Simulation summary

Within PBE, a neutral In monovacancy (site 1 of 2) in AgCuIn2S4 [I-4] (32-atom cell) is found to have a mean outward NN displacement Δr around the defect of -0.097 Å and a maximum displacement of a host atom from its unrelaxed position of 0.218 Å.

A neutral P vacancy in Zr6P2O [C2/m] (27-atom cell) was studied in PBEsol, where its mean outward NN displacement Δr around the defect equals -0.012 Å and its maximum displacement of a host atom from its unrelaxed position equals 0.152 Å.

Neutral antisite Sn on the Si sublattice (site 2 of 2) in HfO8Si2Sn [I-4m2] (36-atom cell) was studied in PBE, where its mean outward NN displacement Δr around the defect equals 0.227 Å and its maximum displacement of a host atom from its unrelaxed position equals 0.410 Å.

A neutral Hg vacancy in CsCl-type MnHg [Pm-3m] (32-atom cell) was studied in PBE, where its mean outward NN displacement Δr around the defect equals -0.087 Å and its maximum displacement of a host atom from its unrelaxed position equals 0.088 Å.

Within PBE, neutral antisite Sn on the Cu sublattice in AlCuO4Sn [Imma] (28-atom cell) is found to have a mean outward NN displacement Δr around the defect of 0.109 Å and a maximum displacement of a host atom from its unrelaxed position of 0.122 Å.

A neutral As monovacancy (site 1 of 6) in AlAs3In2 [P3m1] (48-atom cell) was studied in PBE, where its mean outward NN displacement Δr around the defect equals -0.078 Å and its maximum displacement of a host atom from its unrelaxed position equals 0.872 Å.

A neutral N monovacancy (site 3 of 6) in AlB4GaN6 [P3m1] (48-atom cell) was studied in PBE, where its mean outward NN displacement Δr around the defect equals 0.318 Å and its maximum displacement of a host atom from its unrelaxed position equals 0.323 Å.

Within r²SCAN+D3(BJ), neutral antisite Se on the Mo sublattice in MoS3SeTi [P3m1] (24-atom cell) is found to have a mean outward NN displacement Δr around the defect of 0.103 Å and a maximum displacement of a host atom from its unrelaxed position of 0.135 Å.

Within r2SCAN, a neutral Si vacancy (site 2 of 2) in SnGe2Si3N8 [C2] (28-atom cell) is found to have a mean outward NN displacement Δr around the defect of 0.123 Å and a maximum displacement of a host atom from its unrelaxed position of 0.300 Å.

A neutral Au monovacancy in AuGeSc [P63mc] (36-atom cell) was studied in PBE, where its mean outward NN displacement Δr around the defect equals -0.163 Å and its maximum displacement of a host atom from its unrelaxed position equals 0.201 Å.

Neutral antisite As on the In sublattice (site 2 of 5) in AsIn5P4 [Cm] (30-atom cell) was studied in PBEsol, where its mean outward NN displacement Δr around the defect equals -0.013 Å and its maximum displacement of a host atom from its unrelaxed position equals 0.033 Å.

Within rVV10, a neutral Ge monovacancy (site 1 of 2) in GaGe2SbTe5 [P3m1] (36-atom cell) is found to have a mean outward NN displacement Δr around the defect of -0.046 Å and a maximum displacement of a host atom from its unrelaxed position of 0.624 Å.